Computed values

Crystal	Space group	System	Method	q_Bader(V) [e]	Magnetic moment on the V atom [Bohr magnetons]	Defect relaxation volume [Å^3]	d_min(V-Al) [angstrom]
platinum dialuminide	Fm-3m, cubic	substitutional vanadium impurity at the Pt site	r2SCAN	-0.58	2.78	6.1	2.64